Within r²SCAN, CrFeGe$_{2}$ (P2$_{1}$) is found to have a site moments (Cr) of 2.02 μB and a site moments (Fe) of 2.33 μB. EuPdAt$_{4}$O$_{12}$ (C2) was studied in r²SCAN, where its site moments (Eu) equals 6.51 μB.